{"formula": "YBiTe3", "sg": "R3m", "xc": "GGA-PBE", "energy of formation [eV/atom]": -0.82}
{"formula": "KNaMnS6", "sg": "R3", "xc": "r²SCAN", "largest atomic moment [μB]": 2.79, "magnetisation [T]": 0.00, "lead of parallel spins over the best other order [meV per magnetic atom]": -61}
{"formula": "GaCr2VO6", "sg": "R3", "xc": "r2SCAN+rVV10", "energy of formation [eV/atom]": -2.43}
{"formula": "KLiMnTe2", "sg": "I-4m2", "xc": "r²SCAN", "calculated least direct gap [eV]": 2.27}
{"formula": "UOs2B2", "sg": "I4/mmm", "xc": "r²SCAN", "energy of formation [eV/atom]": -0.34}
{"formula": "Ba3Tb2O5I2", "sg": "P42/mnm", "xc": "HSE", "remark": "4f levels left out", "calculated band gap [eV]": 4.97}
{"formula": "LaMgAl", "sg": "Imma", "case": "(211) surface", "xc": "r²SCAN", "surface energy [J/m2]": 1.02}
{"formula": "(N2S3)(AsF6)2", "sg": "P1", "xc": "G₀W₀@r2SCAN", "calculated excess of the least direct gap over the band gap by G0W0, before the exciton [eV]": 0.00}
{"formula": "CsFe(SO4)2", "sg": "P-3", "xc": "r2SCAN+U", "volume [Å³/atom]": 15.4}
{"formula": "cubic Na3SbS4", "xc": "GGA-PBE", "energy of formation [eV/atom]": -0.77}
{"formula": "orthorhombic Ba2SiO4", "case": "start: r²SCAN", "xc": "G₀W₀@r2SCAN", "least direct gap by G0W0 from r2SCAN [eV]": 7.47, "excess of the least direct gap over the band gap by G0W0 from r2SCAN [eV]": 0.00}
{"formula": "Li8SnSi", "sg": "R3m", "xc": "r²SCAN", "density [g/cm³]": 1.99, "energy above competing phases [meV/atom]": 38, "cohesive energy [eV/atom]": 2.34, "states at Fermi level [per eV per atom]": 0.18}